At the PBE+D3(BJ) level, V₃S₄Se₂ (P3̄m1, no. 164) shows a D_calc of 4.777 g/cm³, an average distance from each atom to its closest neighbor of 2.364 Å, a unit-cell edge length a of 3.196 Å, a lattice parameter c of 17.26 Å and a ⟨dNN⟩ (V site, 6-fold coordination) of 2.380 Å.
At the PET-OMat-S+D3(BJ) (machine-learned potential) level, ordered Sn₀.₅Ge₀.₅Se₂ (I4̄, no. 82) (-0.75% isotropic strain within the (001) plane) (remark: doubtful: it relaxed to a cell whose proportions differ from the given one's by over 8%) shows an E_strain of 0.142 meV/atom and a mean in-plane stress σ∥ (positive = tensile) of -0.134 GPa.
At the SCAN level, ordered CoNiSn₀.₅Ge₀.₅ (P3m1, no. 156) (at 5 gigapascals) shows a density of states within about 0.2 eV of the Fermi energy of 0.846 states/eV per atom.
At the PBE level, alpha-tantalum hemicarbide (-2.4% isotropic strain within the (0001) plane) shows a N(EF) of 0.241 states/eV per atom.